First-principles data

MnZn2P2 (space group P-3m1) by HSE06 hybrid DFT → calculated band gap 0.70 eV
ScVC2 (space group P-6m2) by DFT (PBEsol) → ρ(300 K) 14.3 micro-ohm cm
Cs3InP2 (space group Ibam, orthorhombic) by r2SCAN+rVV10 → D_calc 4.30 g/cm^3, decomposition energy (negative if stable) -8 meV per atom, E_coh 2.55 eV/atom
Li5AgSi2 (space group P-4m2) by anisotropic Eliashberg theory in r2SCAN → anisotropic Eliashberg Tc (r2SCAN) 0.5 K
Hg3SiF6 (space group C2/m, monoclinic) by r2SCAN with independent particles and HSE06's gap → spread of the absorption onset energy E_onset between polarisations 0.46 eV
IrZn (space group P-6m2, hexagonal) by DFT (PBEsol) → ratio of the resistivity along the least conductive direction to that along the most conductive 3.23, phonon-limited resistivity along the most conductive direction at 300 K 4.77 micro-ohm cm, electrical resistivity of a square nanowire 8 nm wide at 300 K 9.0 micro-ohm cm
LiPdH (space group P4/mmm, tetragonal) by anisotropic Eliashberg theory in r2SCAN → anisotropic Eliashberg Tc (r2SCAN) 12.2 K
NaAsTe2 (space group R-3m) by r2SCAN+rVV10 → volume 28.1 Å³/atom
LiNO3 (space group R-3c, rhombohedral) by r2SCAN+rVV10 → formation energy per atom -1.09 eV/atom; vs lab value: formation enthalpy -1.002 eV/atom (hexagonal, 298 K)
layered LiCoO2 (space group R-3m) by r2SCAN meta-GGA → D_calc 5.12 g/cm^3, decomposition energy (negative if stable) -53 meV per atom, E_coh 4.75 eV/atom; vs lab value: density 5.05 g/cm³ (layered rhombohedral)
LaThN2Br (space group P3m1, trigonal) by HSE06 hybrid DFT → calculated Eg (direct) 2.52 eV
PdAgH2 (space group R-3m, rhombohedral) by DFT (PBEsol) → net spin moment 0.00 μB per atom